formula & space group & functional & remark & computed E$_{g}$^dir [eV] & expt. \\
\hline
stannite Cu$_{2}$HgGeS$_{4}$ & #121 & DFT (LDA) & doubtful: the gap is so narrow that the bands may be crossed or inverted & 0.039 & Cu2HgGeS4 (high-temperature orthorhombic, Pmn21): band gap = 1.6 eV \\
Sr$_{2}$TeSeV$_{4}$O$_{16}$ & #12 & DD-r2SCANH & - & 2.966 & - \\